DD-RSH-CAM with spin-orbit coupling predicts that LiGa2AsSe2 (I-4m2) has an offset of the lowest direct gap above the band gap calculated with DD-RSH-CAM of 0.00 eV.
DD-RSH-CAM with spin-orbit coupling predicts that zircon-type NbBO₄ has an offset of the lowest direct gap above the band gap calculated with DD-RSH-CAM of 0.03 eV.
DD-RSH-CAM with spin-orbit coupling predicts that hafnium oxysulfide (P4/nmm) has an offset of the lowest direct gap above the band gap calculated with DD-RSH-CAM of 0.00 eV.
DD-RSH-CAM gives lithium metavanadate (R3c) an offset of the lowest direct gap above the band gap calculated with DD-RSH-CAM of 0.31 eV.
DD-RSH-CAM with spin-orbit coupling predicts that Rb2TeO3 (P-3) has an offset of the lowest direct gap above the band gap calculated with DD-RSH-CAM of 0.16 eV.
DD-RSH-CAM gives MgAl2O4 spinel (Fd-3m) an offset of the lowest direct gap above the band gap calculated with DD-RSH-CAM of 0.00 eV.
DD-RSH-CAM with spin-orbit coupling predicts that ordered W₀.₅Mo₀.₅Se₂ (Pmma) has an offset of the lowest direct gap above the band gap calculated with DD-RSH-CAM of 0.13 eV.
DD-RSH-CAM predicts that MgAl₂SiN₄ (Pmn2₁) has an offset of the lowest direct gap above the band gap calculated with DD-RSH-CAM of 0.14 eV.
DD-RSH-CAM with spin-orbit coupling predicts that Ca₅Ga₆O₁₄ (Cmc2₁) has an offset of the lowest direct gap above the band gap calculated with DD-RSH-CAM of 0.00 eV.
DD-RSH-CAM with spin-orbit coupling predicts that Al₂Ti₂SnSi₂O₁₃ (P312) has an offset of the lowest direct gap above the band gap calculated with DD-RSH-CAM of 0.07 eV.
DD-RSH-CAM with spin-orbit coupling gives SrAgAs (P63/mmc) an offset of the lowest direct gap above the band gap calculated with DD-RSH-CAM of 0.00 eV.
DD-RSH-CAM with spin-orbit coupling predicts that TiGeCl₆ (R3) has an offset of the lowest direct gap above the band gap calculated with DD-RSH-CAM of 0.10 eV.
DD-RSH-CAM with spin-orbit coupling gives BaCa2O3 (P-3m1) an offset of the lowest direct gap above the band gap calculated with DD-RSH-CAM of 0.20 eV.
DD-RSH-CAM with spin-orbit coupling gives Be3TeSe2 (Cc) an offset of the lowest direct gap above the band gap calculated with DD-RSH-CAM of 0.34 eV.
DD-RSH-CAM with spin-orbit coupling predicts that LiCdBSe₃ (Cc) has an offset of the lowest direct gap above the band gap calculated with DD-RSH-CAM of 0.11 eV.
DD-RSH-CAM with spin-orbit coupling predicts that zircon (ZrSiO₄) has an offset of the lowest direct gap above the band gap calculated with DD-RSH-CAM of 0.32 eV.